- lone Ir adatom at a square-microfaceted A step on Cu(111): transition-state theory on r²SCAN+rVV10 (remark: this method missed its lab check on barriers; the adatom is metastable, as it's lower once it enters or rearranges the surface; only a scale, as the barrier is under 3 kT) single-path rate of terrace migration by hopping at 400 °C 1.9e+11 s⁻¹
- Mo/Rh(111) (single adatom, B step, triangular microfacet): transition-state theory on PBEsol (remark: the same calculation in r2SCAN+rVV10 missed its lab check on barriers; the adatom is metastable, as it's lower once it enters or rearranges the surface) single-path rate of terrace migration by hopping at 25 °C 150000 s⁻¹, single-path rate of terrace migration by hopping at 100 °C 4.4e+06 s⁻¹, single-path rate of terrace migration by hopping at 250 °C 2.1e+08 s⁻¹, single-path rate of terrace migration by hopping at 400 °C 1.9e+09 s⁻¹